Computed values

With r²SCAN+rVV10, we obtain for the (001) face of Pd4Se (P-421c, No. 114) (5.6 Å film) a work function φ of 5.05 eV.

Calculations on the (110) face of TiCoNiAl (P4mm, No. 99) (8.3 Å film) with r²SCAN yield a work function φ of 4.44 eV.

Calculations on the (010) face of TiWAl4 (Amm2, No. 38) (5.8 Å film) with PBE yield a work function φ of 4.28 eV.

With PBE, we obtain for the (100) face of NbV (Cmmm, No. 65) (6.4 Å film) a work function φ of 3.62 eV.

Calculations on Se-site As (As_Se) (10-fold site) in a sheet of PdTa2S4Se2 (25% As) with PBEsol (remark: doubtful) yield a work function φ of 5.13 eV.

Calculations on the (11-20) face of FeNiTe2 (P-3m1, No. 164) (5.8 Å film) with PBEsol (remark: doubtful) yield a work function φ of 4.65 eV.

With PBE+D3(BJ), we obtain for a sheet of HfNbS4 (P2/m) (1 layer) a work function φ of 5.37 eV.

Calculations on a sheet of SbGaSe2Te (R3m, No. 160) (3 layers) with PBE (remark: doubtful) yield a work function φ of 4.12 eV.

With PBE, we obtain for the (111) face of Pt3Au (Pm-3m, No. 221) (6.9 Å film) a work function φ of 5.70 eV.

Calculations on a (111) film of ordered Mg0.75Cd0.25 (about 13 Å thick, with Sn for the outermost Cd) with PBEsol (remark: doubtful) yield a work function φ of 3.73 eV.

Measurements on Ce2O3 (phase not stated) find a work function of 3.21 eV (1700 K, effective work function, thermionic emission). Calculations on the (0001) surface of Ce2O3 (P-3m1) (17.8 Å film) with PBEsol yield a work function φ of 2.61 eV.

With r²SCAN, we obtain for the (11-20) face of CoCu (P-6m2, No. 187) (8.7 Å film) a work function φ of 4.49 eV.